At the PBE0-D3(BJ) on r²SCAN+rVV10 geometries level, the reaction Zn-O + H2S → Zn-SH + H-O of one molecule with one Zn-O bond in InGaZnO4 glass (at one 1.97 Å bond picked for a low transition state and for a low product, with the attacked Zn bonded to 4 O, and the leaving O to 2 Zn and 2 In at angles of 84°, 113° and 166° to the bond) (remark: barely checked against measurements; a learned potential made the glass; other bonds change too; probably about 0.2 eV too low, to judge by coupled cluster on molecules; the search is unsure in glasses with a metal; includes the molecule's move from another atom, where it may react more easily; the attacked bond doesn't fully break) shows an Ea (from the molecule's lowest state next to the bond) of 0.19 eV.

At the HSE06-D3(BJ)//r²SCAN+rVV10 level, the reaction O-H* + BEt3 → O-BEt2* + C2H6 (first ligand exchange) on SiO2(101) (α-cristobalite, 4.9 single silanols/nm²) (slab area 1.63 nm² per cell) (remark: r2SCAN+rVV10 missed its lab check on barriers) shows an activation energy from the adsorbed state of 0.96 eV, a transition-state energy relative to the separated reactants of 0.41 eV, an E(TS) − E(adsorbed products) of 2.33 eV and an overall energy barrier including desorption (largest rise from any state to a subsequent one) of 0.96 eV.

At the rev-vdW-DF2//r²SCAN+rVV10 level, the reaction C2H5* → H* + C2H4(g) (β-hydride elimination; the group's β H atom goes to a surface As atom that is bonded to its site) at two atoms of one trimer (As-C2H5 and bare As) on otherwise clean GaAs(111)B-2×2 (periodic surface cell, 1.66 nm²) (remark: not checked against measurements; a higher saddle may lie on the way; other bonds change too; the forward barrier counts from a state in which a bond has already changed; the saddle covers only part of the step; the surface rearranged as it relaxed) shows an energy barrier measured from the start of the path of 1.58 eV and a reverse activation barrier measured from the adsorbed final state of 0.52 eV.

According to rev-vdW-DF2//r²SCAN+rVV10, the reaction O-SnMe3* + H2O → O-SnMe2(OH)* + CH4 (co-reactant's ligand exchange; following O-H* + SnMe4 → O-SnMe3* + CH4; the grafted Sn is bonded to one O of the surface) on hydroxylated bixbyite In2O3(111) surface with a bridging OH density of 3.4 nm⁻² (periodic surface cell, 1.78 nm²) (remark: r2SCAN+rVV10 missed its lab check on barriers; a higher saddle may lie on the way; the barrier may be largely the molecule's release from another site) has an activation energy from the adsorbed state of 1.61 eV, a transition-state energy relative to the separated reactants of 0.71 eV and a reverse activation barrier measured from the adsorbed final state of 1.63 eV.

According to r²SCAN+rVV10, the etch step XeF2(g) → F (on 1 Mo) + XeF (near the surface, with no covalent bond to it) (XeF2 breaking its Xe-F bond) on bare β-Mo2N(001) (1.44 nm² cell) (remark: not checked against measurements; no saddle was found; r2SCAN+rVV10's magnetism here may be an artefact; the surface is metastable, as it has a lower form) has an energy barrier from the start of the reaction path of 0.00 eV.

At the RPBE//r²SCAN+rVV10 level, the etch step (*Ge)3GeH + N2O(g) → (*Ge)2GeH-O-*Ge + N2(g) (N2O inserting O into the Ge-Ge back bond) on Ge(111):H (1 H per top Ge) (supercell cross-section 1.25 nm²) (remark: r2SCAN+rVV10 missed its lab check on barriers; a lower path may exist) shows an activation energy from the adsorbed state of 2.25 eV, a transition-state energy relative to the separated reactants of 2.32 eV, an E(TS) − E(adsorbed products) of 3.90 eV and an overall energy barrier (largest increase from any state to a subsequent one, including desorption) of 2.32 eV.

According to r²SCAN+rVV10, the etch step *AlF2 + HF(g) → *AlF2-F + H (on 1 O), where F is shared with Al (HF splitting its H-F bond; once the site has reacted with 2 HF) on bare amorphous Al2O3 (at a site with one Al that starts bonded to F at 1.67, F at 1.75, O at 1.87, O at 1.89 and O at 1.94 Å, 1.11 nm² cell) (remark: not checked against measurements; a barrierless path may exist; a higher saddle may lie on the way; one patch of a glass that a learned potential made; the molecule first splits at other atoms; the saddle covers only a later part of the step) has an activation barrier from an intermediate of 0.72 eV and a transition-state energy relative to the separated reactants of -0.54 eV.

According to r²SCAN+rVV10, the reaction SbCl3(g) → SbCl2* + Cl* (dissociative adsorption) at neighbouring atoms of two dimers in one row (bare Si and bare Si) on otherwise H-terminated Si(001)-(2×1) (periodic surface cell, 2.36 nm²) (remark: this method missed its lab check on barriers; no saddle was found) has an energy barrier measured from the start of the path of 0.00 eV.

At the HSE06-D3(BJ)//r²SCAN+rVV10 level, the reaction O-H* + InMe3 → O-InMe2* + CH4 (first ligand exchange) on hydroxyl-covered (0001) face of hexagonal La2O3 with an areal density of 10.0 OH nm⁻² (periodic surface cell, 1.20 nm²) (remark: r2SCAN+rVV10 missed its lab check on barriers) shows an activation energy from the adsorbed state of 0.82 eV and a transition-state energy relative to the separated reactants of -0.93 eV.

At the HSE06-D3(BJ)//r²SCAN+rVV10 level, the reaction SiH2Cl* + H* → SiH2* + HCl(g) (elimination from an adsorbed fragment; the group's Cl leaves with the other site's H, and its Si atom bonds to that site) at an atom of a step's edge and a top atom bonded to it (C-SiH2Cl and Si-H) on 4H-SiC(0001) with single-bilayer steps and hydrogen passivation everywhere but the reaction site (periodic surface cell, 2.62 nm²) (remark: not checked against measurements; the reference surface relaxed to a lower form) shows an activation barrier of 2.88 eV.

According to r²SCAN+rVV10, the reaction Ge2H5* + H* → GeH2* + GeH4(g) (elimination from an adsorbed fragment; the group's GeH3 leaves with the other site's H, and its Ge atom bonds to that site) at the two atoms of one dimer (Ge-Ge2H5 and Ge-H) on otherwise H-terminated Si(001)-(2×1) (slab area 2.36 nm² per cell) (remark: not checked against measurements) has an activation energy of 2.37 eV.

According to r²SCAN+rVV10, the ligand transfer F* + HCOOH → HCOO* + HF, which hands HCOO to a top Zr atom (originally bonded to 5 F and 3 O) on F-covered monoclinic ZrO2(-111), 18.0 F atoms/nm² (1.33 nm^2 surface supercell) (remark: this method missed its lab check on barriers; the starting site has a lower form; the surface is metastable, as it has a lower form) has an activation energy from the adsorbed state of 0.82 eV, a transition-state energy relative to the separated reactants of -0.41 eV and a reverse reaction barrier with the products still adsorbed of 0.01 eV.

At the r²SCAN+rVV10 level, the reaction C5H5* + H* → CpH (ligand's removal by adsorbed hydrogen; following CpH → C5H5* + H*) on pristine Al(111) surface (periodic surface cell, 1.10 nm²) (remark: not checked against measurements) shows an activation barrier of 0.72 eV, a reverse activation barrier measured from the adsorbed final state of 1.03 eV and an overall energy barrier including desorption (largest rise from any state to a later one) of 0.72 eV.

According to rev-vdW-DF2//r²SCAN+rVV10, the etch step (*N)3Si(NH2) + HCl(g) → (*N)2SiCl(NH2) + *NH (HCl breaking the Si-N back bond) on (10-10) face of beta-Si3N4 carrying 4.5 NH2 and 4.5 NH groups per square nanometer (supercell cross-section 1.32 nm²) (remark: r2SCAN+rVV10 missed its lab check on barriers; a higher saddle may lie on the way; a proton is already shared or passed in the adsorbed state; the saddle covers only a later part of the step) has an activation energy from the adsorbed state of 2.15 eV.

According to r²SCAN+rVV10, the etch step CH2F2(g) → CH2F (on 1 O and 1 Ti) + F (on 1 Ti) (CH2F2 breaking its C-F bond) on tetragonal SrTiO3(001) (clean, TiO2-terminated) (1.21 nm^2 surface supercell) (remark: not checked against measurements) has an activation energy from the adsorbed state of 1.32 eV, a transition-state energy relative to the separated reactants of 0.63 eV, a barrier height for the reverse reaction of 2.92 eV and an overall activation energy, taken as the largest climb from any state to a later one of 1.32 eV.

According to RPBE//r²SCAN+rVV10, the etch step *GaBr2 + Br2(g) → *GaBr2-Br + Br (on 1 P), where Br is shared with Ga (Br2 splitting its Br-Br bond; once the site has reacted with 2 Br2) on bare GaP(110) (1.25 nm² cell) (remark: not checked against measurements; a barrierless path may exist; a higher saddle may lie on the way; a lower path may exist; the molecule first splits at other atoms; the saddle covers only a later part of the step) has an activation energy Ea referenced to the path's starting point of 0.20 eV and a transition-state energy relative to the separated reactants of -1.69 eV.

At the HSE06-D3(BJ)//r²SCAN+rVV10 level, the etch step *TiF + *O + HF(g) + HF(g) → *TiF-F + *O-H + HF(g) (HF splitting its H-F bond over TiF and O, with a second HF as the proton's relay) on fluorinated TiO2 anatase (001) with on-top F at 4.7 per nm² (1.28 nm^2 surface supercell) (remark: not checked against measurements; a higher saddle may lie on the way; the saddle covers only a later part of the step) shows an activation energy from the adsorbed state of 0.48 eV, a transition-state energy relative to the separated reactants of -0.62 eV and an overall barrier including desorption (largest rise from any state to a later one) of 0.64 eV.

According to rev-vdW-DF2//r²SCAN+rVV10, the etch step (*C)3CF + HF(g) → (*C)2CF2 + *CH (HF breaking the C-C back bond) on diamond(111) with one F on each top C atom (supercell cross-section 0.88 nm²) (remark: r2SCAN+rVV10 missed its lab check on barriers) has an activation energy from the adsorbed state of 9.81 eV, a transition-state energy relative to the separated reactants of 9.72 eV, a backward barrier of 1.67 eV and an effective barrier (largest energy rise from an earlier to a later state along the pathway) of 9.81 eV.

At the PBE0-D3(BJ) on r²SCAN+rVV10 geometries level, the reaction Si-O + HBr → Si-Br + H-O of one molecule with one Si-O bond in borophosphosilicate glass with three B and two P to 14 Si (modelled as Si28B6P4O75) (at the bond with the lowest transition state found) (remark: barely checked against measurements; the glass is a bond-switching model; probably about 0.2 eV too low, to judge by coupled cluster on molecules; a higher saddle may lie on the way) shows an Ea (from the molecule's lowest state next to the bond) of 1.01 eV.

At the ωB97M-V//r²SCAN+rVV10 level, the reaction H2Se(g) → SeH* + H* (dissociative adsorption; SeH goes to the Ga atom and H to the Sb atom) at two bonded surface atoms (bare Ga and bare Sb) on clean (110) surface of GaSb (periodic surface cell, 1.58 nm²) (remark: r2SCAN+rVV10 missed its lab check on barriers) shows an activation energy from the adsorbed state of 1.04 eV, a transition-state energy relative to the separated reactants of 0.33 eV and a reverse activation barrier Ea(rev) of 1.30 eV.

At the r²SCAN+rVV10 level, the reaction H2O(g) + C2H5* → OH* + C2H6(g) (exchange with a surface group; the molecule's H atom bonds to the surface group's C atom, and the rest of the molecule stays on the surface) at a surface Ga atom on otherwise clean GaN(11-20) (a neighbouring N bears H, 1.14 nm² cell) (remark: not checked against measurements) shows an activation energy from the adsorbed state of 1.32 eV, a transition-state energy relative to the separated reactants of -0.24 eV and a reverse activation barrier measured from the adsorbed final state of 0.52 eV.

According to HSE06-D3(BJ)//r²SCAN+rVV10, the reaction O-H* + O-ZnEt* → (O)2Zn* + C2H6 (later ligand exchange; following O-H* + ZnEt2 → O-ZnEt* + C2H6; the grafted Zn is bonded to one O and one OH of the surface) on hydroxylated rutile SnO2(110) with 4.7 terminal and 4.7 bridging OH groups per nm² (periodic surface cell, 1.29 nm²) (remark: r2SCAN+rVV10 missed its lab check on barriers; sensitive to the slab's thickness) has an activation barrier of 0.83 eV and a reverse activation barrier measured from the adsorbed final state of 0.77 eV.

At the RPBE//r²SCAN+rVV10 level, the reaction SiH4(g) → SiH3* + H* (dissociative adsorption; SiH3 goes to the Sb atom and H to the Al atom) at two bonded surface atoms (bare Al and bare Sb) on clean (110) surface of AlSb (periodic surface cell, 1.61 nm²) (remark: r2SCAN+rVV10 missed its lab check on barriers) shows an activation energy from the adsorbed state of 1.03 eV, a transition-state energy relative to the separated reactants of 1.07 eV, a reverse activation barrier Ea(rev) of 1.13 eV and an overall reaction barrier, maximum energy rise from any state to a subsequent state of 1.07 eV.